- 4H-SiC (space group P63mc), P on Si's site next to Sc on Si's site, 4H polytype, charge +1, spin 1/2, on the quasi-cubic site of Si and the quasi-cubic site of Si, about C1 symmetry, nucleus: Si with 4 C at 1.87 to 1.88 Å, 1.87 Å from the atom with the most spin: DD-PBE0 on HSE06 geometries (remark: the isotropic part lacks core polarization) ²⁹Si isotropic hyperfine coupling constant 22.7 MHz, A_dip(²⁹Si) (A∥ = A_iso + 2A_dip) -0.78 MHz